Task: estimate the r2SCAN+D3(BJ) result for P substituting for O in ilmenite-type MgGeO3 in R-3 (1 in 24).
Answer: total spin magnetic moment of the cell 1 μB and maximum local spin moment 0.417 μB

Q: What does DFT (r2SCAN) give for a neutral sulfur vacancy defect (site 1 of 3) in BeCrLa₃S₇ in P6₃ (supercell of 24 atoms) (remark: not the ground state)?
A: The total spin magnetic moment of the cell is 8 μB and the maximum local spin moment is 3.569 μB.

Q: What does hybrid DFT (HSE06) give for a neutral Ru-on-Al antisite (next to 4 Rh and 4 Ru) in Ru2Rh3CoAl6 in I4/mmm (24-atom cell) (remark: doubtful)?
A: The total spin magnetic moment of the cell is 3.784 μB.

Task: estimate the hybrid DFT (HSE06) result for a selenium substitutional on antimony (site 2 of 2) in ordered Cs₁.₅Rb₀.₅AuSb in Pm (1 out of 8) (remark: doubtful).
Answer: total spin magnetic moment of the cell 1 μB

Q: What does DFT (r2SCAN) give for a neutral fluorine vacancy defect (site 1 of 4) in Cs₂F₇Pa in C2/c (supercell of 40 atoms)?
A: The total spin magnetic moment of the cell is 1 μB and the maximum local spin moment is 0.525 μB.

Task: estimate the DFT (r2SCAN) result for a neutral barium vacancy defect in Ba₂CaFeO₆ in Fm-3m (supercell of 30 atoms) (remark: doubtful).
Answer: total spin magnetic moment of the cell 14 μB

Task: estimate the AK13 result for Al substituting for Ta in wolframite-type ScTaO4 in P2/c (1 in 4).
Answer: total spin magnetic moment of the cell 2 μB and maximum local spin moment 0.725 μB

Task: estimate the DFT (r2SCAN) result for F substituting for O (site 3 of 5) in ZnMoO4 in C2/m (1 in 16).
Answer: total spin magnetic moment of the cell 1 μB and maximum local spin moment 0.429 μB

Task: estimate the r2SCAN+rVV10 result for a fluorine substitutional on oxygen in O₆RuScSr₂ in R-3 (1 out of 18) (remark: not the ground state).
Answer: total spin magnetic moment of the cell 8 μB and maximum local spin moment 1.634 μB

Q: What does DFT-LDA give for a neutral chlorine vacancy defect (2-fold site) in ClFGe in P1 (supercell of 36 atoms)?
A: The total spin magnetic moment of the cell is 1 μB and the maximum local spin moment is 0.397 μB.

Task: estimate the DFT (r2SCAN) result for a carbon substitutional on nitrogen (site 2 of 2) in CrHf₄N₃ in P6₃/mmc (x_C = 16.7%) (remark: doubtful).
Answer: total spin magnetic moment of the cell 5.094 μB

Task: estimate the rVV10 result for a neutral molybdenum antisite on the sulfur site (site 3 of 5) in Mo₃S₅Se in P3m1 (supercell of 36 atoms).
Answer: total spin magnetic moment of the cell 2 μB and maximum local spin moment 1.681 μB